DFT results

Compound  Symmetry  Functional  Bulk modulus K [GPa]
YBiCu2O2Se2  P4mm, #99  r2SCAN  88